{"compound": "AgNa2AsS4", "space_group": "Pmn21", "method": "DFT (PBEsol)", "average electron effective mass [m0]": 0.31}
{"compound": "C3Cl3BrN2S3", "space_group": "P21/m", "method": "r2SCAN+D3(BJ)+SOC", "average electron effective mass [m0]": 4.10}
{"compound": "CdCs2SbH", "space_group": "P21/m", "method": "DFT (PBEsol)", "average electron effective mass [m0]": 0.37}
{"compound": "BSe", "space_group": "R-3m", "method": "HSE03", "average electron effective mass [m0]": 0.34}
{"compound": "C10H10O2S2", "space_group": "C2/c", "system": "under biaxial strain of +0.75% in the (010) plane", "method": "rVV10", "average electron effective mass [m0]": 2.58}
{"compound": "ordered Mg0.5Cd0.5S", "space_group": "P3m1", "system": "using the MgZnS2 cell parameters", "method": "HSEsol", "average electron effective mass [m0]": 0.23}
{"compound": "8H-SiC", "space_group": "P63mc", "system": "-2.4% biaxial strain in the (11-20) plane, other dimensions held", "experiment": "unstrained SiC (α, P63mc): electron mass 0.6 m_e (averaged effective mass)", "method": "r2SCAN meta-GGA", "average electron effective mass [m0]": 0.37}
{"compound": "TaNa3Se4", "space_group": "I-42m", "method": "r2SCAN meta-GGA", "average electron effective mass [m0]": 1.08}
{"compound": "ordered Ba0.2Ca0.8Te0.6Se0.4", "space_group": "Cm", "method": "r2SCAN meta-GGA", "remark": "doubtful", "average electron effective mass [m0]": 0.39}
{"compound": "SnCdMg2O4", "space_group": "Imm2", "method": "LMBJ", "average electron effective mass [m0]": 0.75}
{"compound": "Cs2LiYI6", "space_group": "Fm-3m", "system": "+2% uniaxial strain along [110]", "method": "HSE06 hybrid DFT", "average electron effective mass [m0]": 0.94}
{"compound": "ordered Cd0.5Zn0.25Hg0.25Te", "space_group": "Pmm2", "method": "DFT-LDA", "remark": "doubtful: the gap is so narrow that the bands may be inverted", "average electron effective mass [m0]": 0.02}
{"compound": "SnAuAgO2", "space_group": "C2/c", "method": "WC", "average electron effective mass [m0]": 0.44}
{"compound": "WGaInO6", "space_group": "P-31c", "method": "DFT (PBEsol)", "average electron effective mass [m0]": 1.27}
{"compound": "C8H4As2", "space_group": "P21/c", "system": "at 4 GPa", "method": "rVV10", "remark": "doubtful: the cell isn't fully relaxed", "average electron effective mass [m0]": 0.58}
{"compound": "Ca2CN2H2", "space_group": "P-3m1", "system": "using the Sr2CN2H2 cell parameters", "method": "GLLB-SC", "average electron effective mass [m0]": 0.99}
{"compound": "CsGeTaS5", "space_group": "P-1", "system": "under biaxial strain of +3.6% in the (001) plane", "method": "GLLB-SC", "average electron effective mass [m0]": 0.65}
{"compound": "Ba3Lu2O6", "space_group": "I4/mmm", "method": "LAK", "remark": "doubtful: the cell isn't fully relaxed", "average electron effective mass [m0]": 1.15}
{"compound": "ordered RbTe0.5Se0.5S2", "space_group": "P1", "system": "-1.2% [001] uniaxial strain", "method": "r2SCAN meta-GGA", "average electron effective mass [m0]": 0.85}
{"compound": "ordered AgAlSe0.5S1.5", "space_group": "C2", "method": "HSE06 hybrid DFT", "average electron effective mass [m0]": 0.22}
{"compound": "C4H9NO2Se", "space_group": "P-1", "method": "HSE06+D3(BJ)", "remark": "doubtful", "average electron effective mass [m0]": 1.89}
{"compound": "C6H8Te4", "space_group": "P1", "system": "at 4 GPa", "method": "HSE06+D3(BJ)", "average electron effective mass [m0]": 0.74}
{"compound": "stibnite antimony trisulfide", "system": "[001], [010] shear strain component = +2.25%", "method": "DFT-LDA", "average electron effective mass [m0]": 0.40}
{"compound": "C5H5NTe3", "space_group": "P-1", "method": "rVV10", "remark": "doubtful: the gap is so narrow that the bands may be inverted", "average electron effective mass [m0]": 1.08}
{"compound": "Ba4SnCl10", "space_group": "I4/m", "method": "DFT (PBEsol)", "average electron effective mass [m0]": 1.68}
{"compound": "Mg3SeTe2", "space_group": "I-4m2", "method": "DFT (PBEsol)", "average electron effective mass [m0]": 0.19}
{"compound": "AuSbTe", "space_group": "C2/c", "method": "optB88-vdW", "average electron effective mass [m0]": 0.15}
{"compound": "ZrMo2O8", "space_group": "C2/m", "system": "-0.8% uniaxial strain along [001]", "method": "r2SCAN meta-GGA", "average electron effective mass [m0]": 1.00}
{"compound": "Pb5GeO8", "space_group": "P-1", "system": "+2% biaxial strain in the (001) plane, other dimensions held", "method": "LAK", "remark": "doubtful", "average electron effective mass [m0]": 1.46}
{"compound": "ordered PbS0.75Te0.25", "space_group": "C2/m", "system": "+0.75% [100] uniaxial strain", "method": "DFT (PBEsol)", "average electron effective mass [m0]": 0.12}
{"compound": "Pb2ScBiO6", "space_group": "R-3", "system": "+1.5% uniaxial strain along [0001], other dimensions held", "method": "DFT (PBEsol)", "average electron effective mass [m0]": 0.55}
{"compound": "C7H3F2N", "space_group": "P21/m", "method": "r2SCAN+D3(BJ)-ATM", "average electron effective mass [m0]": 2.49}